Calculated properties

When the band of the Si-O stretch of OH bonded to Si (mixed with the motion of the slab's own bonds; 3 modes per cell) at the reacting site after the step O-HfCl3* + O → O-HfOCl2* + Cl (earlier: HfCl4 binds at O-H and loses Cl as HCl) on alpha-cristobalite SiO2 (101) surface carrying 4.9 × 10¹⁴ single silanols/cm² (1.6 nm² cell) is calculated with r2SCAN+rVV10 (remark: the product may have lower forms), the mean bond distance of the stretching bonds is 1.613 Å, the Cartesian interatomic force constant along the bond is 29.0 eV/Å² and the portion of the band attributable to the stated motion is 67 %.
When the band of the antisymmetric Si-C stretch of CH3 bonded to Si (mixed with the rock of CH3 bonded to Si; one mode per cell) at the reacting site after the step SiMe3(NMe2) → SiMe3* + NMe2* on bare Ge(100), with buckled dimers (p(2×2)) (1.3 nm² cell) is calculated with PBEsol (remark: the product may have lower forms), the mean bond distance of the stretching bonds is 1.876 Å.
When the band of the symmetric Ge-H stretch of GeH3 bonded to Sn (one mode per cell) at the reacting site after the step Ge2H6(g) → GeH3* + GeH3* (at the two atoms of one dimer (bare Si and bare Sn)) on Si(001)-2×1 with all other surface sites capped by H (2.4 nm² cell) is calculated with PBEsol (remark: the product may have lower forms), the mean bond distance of the stretching bonds is 1.535 Å.
When the band of the Al-O stretch of OH bonded to two Al (one mode per cell) at the reacting site after the step O-HfCl3* + H2O → O-HfCl2(OH)* + HCl (earlier: HfCl4 binds at O-H and loses Cl as HCl) on hydroxylated α-Al2O3(0001) (15.3 bridging OH/nm²) (1.4 nm² cell) is calculated with r2SCAN+rVV10 (remark: the product may have lower forms), the mean bond distance of the stretching bonds is 1.799 Å and the Cartesian interatomic force constant along the bond is 11.9 eV/Å².
When the band of the Hf-F stretch of F bonded to Hf and Mo (3 modes per cell) at the reacting site after the step O-H* + MoF6 → O-MoF5* + HF on hydroxylated m-HfO2(-111) (2.3 terminal OH and 2.3 μ-OH per nm²) (1.3 nm² cell) is calculated with r2SCAN+rVV10 (remark: other bonds also changed, which the equation doesn't show; the product may have lower forms), the mean bond distance of the stretching bonds is 2.083 Å and the Cartesian interatomic force constant along the bond is 7.7 eV/Å².
We ran rev-vdW-DF2 on the band of the symmetric C-H stretch of CH3 bonded to Sn (2 modes per cell) at the reacting site after the step O-SnMe3* + H2O → O-SnMe2(OH)* + CH4 (earlier: SnMe4 binds at O-H and loses Me as CH4) on amorphous InGaZnO4 with a surface OH density of 6.9 nm⁻² (1.2 nm² cell) (remark: one small patch, and a learned potential made the glass; the product may have lower forms) and found that its mean bond distance of the stretching bonds is 1.099 Å.
We ran PBEsol on the band of the symmetric Mo-Cl stretch of Cl bonded to three Mo (mixed with the symmetric W-Cl stretch of Cl bonded to Mo and W; one mode per cell) at the reacting site before the step WCl4* → WCl3* + Cl* (earlier: WCl5 dissociates at its bond to Cl) on Mo(110) (clean) (1.1 nm² cell) and found that its mean bond distance of the stretching bonds is 2.464 Å.
We ran r2SCAN+rVV10 on the band of the N-C stretch of CH2 bonded to C and N (the 4th highest in wavenumber of 4 such; one mode per cell) at the reacting site after the step Hf(NEtMe)4 → Hf(NEtMe)3* + NEtMe* on pristine (0001) face of beta-Si3N4 (1.5 nm² cell) (remark: the product may have lower forms) and found that its mean bond distance of the stretching bonds is 1.509 Å, its Cartesian interatomic force constant along the bond is 13.2 eV/Å² and its portion of the band attributable to the stated motion is 45 %.
We ran PBEsol on the band of the antisymmetric Mo-O stretch of O bonded to Mo and Ru (one mode per cell) at the reacting site before the step MoO2Cl* → MoO2* + Cl* (earlier: MoO2Cl2 dissociates at its bond to Cl) on Ru(0001) (clean) (1.0 nm² cell) and found that its mean bond distance of the stretching bonds is 1.782 Å.
When the band of the symmetric Rh-Si stretch of SiH bonded to three Rh (one mode per cell) at the reacting site before the step SiH3* → SiH2* + H* (earlier: SiH4 dissociates at its bond to H) on Rh(111) (clean) (1.0 nm² cell) is calculated with PBEsol (remark: two H had left the Si atom beforehand, which the equation doesn't show), the mean bond distance of the stretching bonds is 2.285 Å.
When the band of the Ge-H stretch of GeH bonded to Ge and two Si (one mode per cell) at the reacting site before the step O-H* + Hf(NMe2)4 → O-Hf(NMe2)3* + HNMe2 on Si0.5Ge0.5(100) in which the dimer Si carries OH and the dimer Ge carries H, alternating sides along the row (1.2 nm² cell) is calculated with PBEsol (remark: one random arrangement of the alloy), the mean bond distance of the stretching bonds is 1.553 Å.
When the band of the Al-F stretch of F bonded to Al and Mo (the lower in wavenumber of 2 such; 3 modes per cell) at the reacting site after the step MoF6 → MoF5* + F* on Al(111) (clean) (1.1 nm² cell) is calculated with r2SCAN+rVV10 (remark: the product may have lower forms), the mean bond distance of the stretching bonds is 1.819 Å and the Cartesian interatomic force constant along the bond is 9.1 eV/Å².